Calculated properties

Calculations on MoCl5 adsorbed on a full inhibitor layer of CF3C2H4SH (bound by CF3C2H4SH + OH* → C3H4SF3* + H2O; 2.7 per nm²) on non-crystalline Al2O3 with 7.2 surface OH groups per square nanometer (1.11 nm² supercell) with transition-state theory on r2SCAN+rVV10 (remark: not checked against measurements; one patch of a glass that a learned potential made; the slab has a lower form; with estimated vibrations) yield an Arrhenius Ea for molecular desorption at 400 °C of 1.75 eV, a lg(A/s⁻¹) for desorption of the undissociated molecule, T = 400 °C of 19.4, a 250 °C rate constant for desorption as the intact molecule, as log10(k/s⁻¹) of 2.5, a 400 °C rate constant for desorption as the intact molecule, as log10(k/s⁻¹) of 6.3 and a 550 °C rate constant for desorption as the intact molecule, as log10(k/s⁻¹) of 8.7.
With r2SCAN+rVV10, we obtain for the reaction C6H6 → C6H5* + H* (by C-H scission) on bare Ru(0001) (1.01 nm² cell) (remark: this method missed its lab check on barriers) an activation energy Ea referenced to the adsorbed state of 0.87 eV and a transition-state level, with the zero of energy at the separated reactants of -1.90 eV.
With r2SCAN meta-GGA, we obtain for an O atom (bonded to 4 In; 2.97 Å from the defect) at interstitial H (charge -1; as H on metal; nearest metals In at 1.8 Å, In at 2.1 Å, Zn at 2.6 Å, Ga at 3.1 Å and In at 3.2 Å) in amorphous 3:1:2 indium-gallium-zinc oxide (remark: such values missed their lab check; a learned potential made the glass; usually not the lowest form at this charge) a C_Q (e²qQ/h) of ¹⁷O of -2.41 MHz and an asymmetry ηQ of the quadrupole coupling tensor of 0.34.
Calculations on SiH3N(CH3)2* → N(CH3)2* + SiH3* on Si-terminated Mo3Si(110) with RPBE//rev-vdW-DF2 (remark: not checked against measurements) yield an energy of reaction with all species adsorbed separately of 0.46 eV.
Calculations on O-atom loss on electron ionization of gaseous ReO(NH2) (products: Re(NH2)⁺ + O + 2 e⁻) with B2GP-PLYP-D3(BJ)//ωB97X-D3(BJ) (remark: not checked against measurements) yield a thermodynamic threshold energy at 0 K of 14.16 eV.
With PBE0-D3(BJ)//ωB97X-D3(BJ), we obtain for the gas-phase dissociation ZrHF → ZrH + F (remark: not checked against measurements; a ground state's spin is unsure) a bond dissociation energy D_0 of 6.60 eV.
Calculations on a Zn atom (with a share of the trapped electrons; neighbours O at 1.93 and 1.97 Å; nearest metal Ga at 2.34 Å; 1.66 Å from the defect) at an O vacancy (charge 0; the missing O was bonded to 2 Ga and 3 Zn; nearest metals Zn at 1.7 Å, Ga at 1.7 Å, Ga at 2.3 Å, Zn at 2.4 Å and Zn at 2.5 Å) in InGaZnO4 in a low-density amorphous state at 5.53 g/cm³ with LAK on r2SCAN geometries (remark: such values missed their lab check; a learned potential made the glass) yield a nuclear quadrupole coupling constant C_Q of ⁶⁷Zn of 48.0 MHz and an asymmetry ηQ of the quadrupole coupling tensor of 0.66.
Calculations on O at an interstitial site in amorphous In-Zn oxide (In:Zn = 1:2 at. ratio) (site that at defect charge 0 hosts a peroxo group, with three O–Zn bonds of 2.04, 2.05 and 2.11 Å from one O and two of 2.01 and 2.02 Å from the other) with HISS (remark: a learned potential made the glass; not checked against measurements, and a related check on crystals missed; one site in one model) yield a (2−/0) defect level below the bottom of the conduction band of 0.56 eV and a (2−/0) defect level above the top of the valence band of 2.34 eV.